[r²SCAN+rVV10] cubic Cs4SnTe4 [P-43n]: ρ_calc = 4.25 g cm⁻³, formation energy ΔEcp relative to the most competing phases = 6 meV/atom, energy of cohesion = 2.92 eV per atom
[DFT (r2SCAN)] tetragonal Bi12Mg36N11 [P4/mmm]: ρ_calc = 5.69 g cm⁻³, formation energy ΔEcp relative to the most competing phases = 16 meV/atom, energy of cohesion = 2.99 eV per atom, density of states at the Fermi level = 0.11 per eV per atom
[r²SCAN+rVV10] orthorhombic strontium cyanamide [Pnma]: ρ_calc = 3.16 g cm⁻³, formation energy ΔEcp relative to the most competing phases = -393 meV/atom, energy of cohesion = 5.82 eV per atom
[DFT (r2SCAN)] cubic PbPtS [P213]: ρ_calc = 11.70 g cm⁻³, energy of cohesion = 4.28 eV per atom
[r²SCAN+rVV10] trigonal Br6HfHg3Te2 [P-3m1]: ρ_calc = 6.29 g cm⁻³, formation energy ΔEcp relative to the most competing phases = -14 meV/atom, energy of cohesion = 2.81 eV per atom
[DFT (r2SCAN)] pseudobrookite O5Sc2Ti: ρ_calc = 3.62 g cm⁻³, formation energy ΔEcp relative to the most competing phases = 8 meV/atom, energy of cohesion = 7.01 eV per atom
[DFT (r2SCAN)] monoclinic Hf3O12Pb4Ti [Pc]: ρ_calc = 9.58 g cm⁻³, energy of cohesion = 6.16 eV per atom
[r²SCAN+U] orthorhombic O2TiV [Pbcm]: ρ_calc = 5.38 g cm⁻³, formation energy ΔEcp relative to the most competing phases = 215 meV/atom
[r²SCAN+D4] hexagonal CdS2 [P63/mmc]: ρ_calc = 3.95 g cm⁻³, formation energy ΔEcp relative to the most competing phases = 469 meV/atom
[r²SCAN+U+rVV10] tetragonal F6K5MnNbO5Zr [P-421m]: ρ_calc = 3.63 g cm⁻³, formation energy ΔEcp relative to the most competing phases = 11 meV/atom
[DFT (r2SCAN)] monoclinic AlNa2S4Sc [P2/m]: ρ_calc = 2.69 g cm⁻³, energy of cohesion = 4.37 eV per atom
[DFT (r2SCAN)] orthorhombic Al3N5SiZn [P2221]: ρ_calc = 3.93 g cm⁻³, formation energy ΔEcp relative to the most competing phases = 26 meV/atom, energy of cohesion = 5.42 eV per atom